DFT results

At the MACE-MPA-0 (machine-learned potential) level, NbIr8 (space group I4/mmm) shows a Voigt–Reuss–Hill shear modulus of 194.2 GPa, a VRH-averaged elastic modulus E of 497.4 GPa, an elastic stiffness c11 of 651.9 GPa, an elastic stiffness c12 of 213.3 GPa, an elastic stiffness c13 of 272.2 GPa and an elastic stiffness c33 of 581.0 GPa. According to PBEsol, Ga2 Mg1 Sr1 Zn1(100) (space group I-4m2, tetragonal) (4.4 Å thick film) has an E_vac − EF of 3.09 eV. At the MACE-MPA-0 (machine-learned potential) level, InBSb2 (space group P3m1) shows a lowest zone-center optical phonon frequency (negative if imaginary) of 55.27 cm⁻¹. According to r2SCAN, a substitutional gold impurity at the silver site (AuAg) in Ag2 Sc1 Sr1 (space group P4/mmm, tetragonal) (1 of 16 replaced) has a D(E) averaged from about 0.4 eV below to about 0.4 eV above EF of 0.759 states/eV per atom. According to OFR2, InRuGa (space group Cmcm) has a D(E) averaged from about 0.4 eV below to about 0.4 eV above EF of 0.398 states/eV per atom. According to PBEsol, the (11-20) surface of CaCdPH (space group P63mc) (6.3 Å film) has a calculated smallest direct gap of 1.366 eV. At the r2SCAN+SOC level, Bi1 Cu2 Sc2(101) (space group P4/mbm, tetragonal) (5.0 Å thick film) shows a D(E) averaged from about 0.2 eV below to about 0.2 eV above EF of 0.877 states/eV per atom. According to HSE06, Pd11 V1(010) (space group Cmmm, orthorhombic) (17.4 Å thick film) has a calculated bandgap of 0.00 eV.